With PBEsol ΔSCF on r2SCAN+rVV10 geometries, we obtain for a surface Mo atom (bonded to O and 10 Mo, and to O of the adsorbate; 1.1 Å below the adsorbate-free surface's top heavy atom) beside intact adsorbed acetone on Mo(110) surface with a 1/2 ML (2×1) oxygen overlayer in threefold sites (coverage 0.89 per nm²) a Mo 3d5/2 core-electron binding energy (CEBE) from E$_F$ on a scale anchored to one measured line of 228.18 eV and a Mo 3d5/2 BE shift from the substrate signal of 0.28 eV.